First-principles data

- amorphous InGaZnO₄ (a-InGaZnO₄), O atom (bonded to 1 In, 1 Ga and 2 Zn; to 1 In, 1 Ga and 1 Zn without the defect; 2.54 Å from the defect) at interstitial H (charge -1; as H on metal; nearest metals Zn at 1.6 Å, Ga at 1.7 Å, Zn at 3.0 Å, Zn at 3.2 Å and Ga at 3.3 Å): r²SCAN (remark: not checked against measurements; a learned potential made the glass; usually not the lowest form at this charge; without the cell's charged background, about 0.2 eV higher per unit of positive charge; with the core hole its sign may differ) O 1s binding energy shift without final-state effects, relative to the O average in the defect-free film -0.31 eV, O 1s BE shift (initial state only, same atom, defective minus pristine) -0.02 eV